Calculated properties

PBE+D3(BJ) predicts that a 2D sheet of monoclinic ZrSnS2Se2 (P2/m, no. 10) (1L nanosheet) (remark: doubtful) has an electronic DOS in a window of about ±0.2 eV centered on the Fermi energy of 0.129 states/eV per atom.
DFT-PBE predicts that cubic TaSTe (001) (F-43m, no. 216) (t_film = 16.0 Å) has an avg. NN distance r_NN of 2.567 Å, a film thickness measured between the outermost atomic centers of 14.78 Å and a min. internuclear distance of 2.366 Å.
rSCAN gives orthorhombic W3Fe3Ge2 (Pmmm, no. 47) a magnetization M of 0.89 μB per atom.
DFT-HSE06 predicts that P substituting for S in a sheet of MoSTe (14.3% P) has a calculated largest spacing between adjacent energy levels near the Fermi level of 0.826 eV, a calculated energy gap between occupied and unoccupied states of 0.645 eV, a net magnetic moment of the simulation cell (spin only) of 1 μB and a max. atomic spin moment m_s of 0.194 μB.
PBEsol+D3 gives the (11-20) surface of GaAlN2 (P3m1) (7.9 Å film) an ionization potential of 5.71 eV.
DFT-PBEsol gives Pb substituting for In (site 3 of 3) in La2CoIn8 (P4/mmm) (12.5% Pb) an electronic DOS in a window of about ±0.4 eV centered on the Fermi energy of 0.520 states/eV per atom.
DFT-PBE gives the (11-20) surface of KLuS2 (R-3m) (4.0 Å film) a calculated minimum direct energy gap of 2.920 eV.
DFT-PBE gives tetragonal BaPbHfSnO6 (I-4, no. 82) a cell volume per atom of 14.3 Å^3/atom.
r2SCAN+rVV10 gives Re_{Cr} in hexagonal Rb3Cr2Cl9 (P63/mmc, no. 194) (on 1 of 4 sublattice sites) a ΔE_sub of 3.68 eV.
PET-MAD-S 1.6 (machine-learned potential) predicts that V_{Al}^{0} (next to 6 Al and 6 Nb) in trigonal TiNb3Al2C2 (P3m1, no. 156) (32-atom supercell, referenced to the pure elements) has an energy of formation of 3.09 eV.
HSE06@PBE gives trigonal SnSi5 (11-20) (P3m1, no. 156) (H-capped slab of thickness 4.0 Å) a calculated minimum direct energy gap of 2.742 eV.
PW91 gives tetragonal YSc2InN4 (100) (I-4m2, no. 119) (t_film = 9.3 Å) an electron affinity of 2.48 eV.
DFT-PBEsol gives Co substituting for Cr in FeCr2S4 (I41/amd) (1 in 8) an electronic DOS in a window of about ±0.4 eV centered on the Fermi energy of 0.565 states/eV per atom, a spin polarization near E_F of 66.14 %, a net magnetic moment of the simulation cell (spin only) of 5.394 μB and a max. atomic spin moment m_s of 2.628 μB.
DFT-PBEsol gives a 2D sheet of MoO3 a lattice parameter along the a axis of 3.678 Å, a b of 3.855 Å and a z_max − z_min of the atomic positions of 6.271 Å.
DFT-r2SCAN predicts that orthorhombic Zn3SeS2 (Imm2, no. 44) has a calculated E_g of 2.32 eV.
PET-OMAD-S (machine-learned potential) predicts that BaSnGe2 (Cmcm) has a polycrystalline shear wave velocity of 1.727 km/s and a Debye temperature (elastic) of 191.7 K.
DFT-r2SCAN gives the (010) surface of PbSnS2 (Amm2) (10.3 Å film) an electron affinity of 3.80 eV.
PET-MAD-S 1.6 (machine-learned potential) predicts that Bi_{Sb} (next to 8 Cu and 4 Ni) in tetragonal Ni3Cu3Sb2 (P-4m2, no. 115) (on 1 of 8 sublattice sites) has a ΔE_sub of 0.97 eV.
DFT-PBE predicts that Zr6MnTe2 (P-62m) has a calculated E_g of 0.00 eV.
DFT-PBE gives the (10-10) surface of Ti2CN (P-3m1) (10.4 Å film) an avg. NN distance r_NN of 2.099 Å, a film thickness measured between the outermost atomic centers of 8.957 Å and a min. internuclear distance of 2.049 Å.
DFT-PBEsol gives orthorhombic TaV2C3 (Immm, no. 71) (remark: doubtful: it includes the strain energy of another functional's geometry) a ΔE_mix vs. Fm-3m TaC and Fm-3m VC of 41.23 meV per atom.
DFT-r2SCAN predicts that the (11-20) surface of HgZnTe2 (R3m) (4.4 Å film) has a γ_surf of 0.16 J/m2.
DFT-HSE06 gives the (110) surface of cubic BAs (F-43m) (20.4 Å film) a calculated E_g of 1.04 eV. Experimentally, BAs (cubic, F-43m) has a band gap of 2.1 eV (single crystal, (110) face, approximate, interior of cleaved surface, p-type, possible tip-induced band bending, scanning tunnelling spectroscopy).
r2SCAN+rVV10 gives the (11-20) surface of Ga2AlN3 (P3m1) (6.4 Å film) (remark: doubtful: it includes the strain energy of another functional's geometry) a γ_surf of 2.30 J/m2.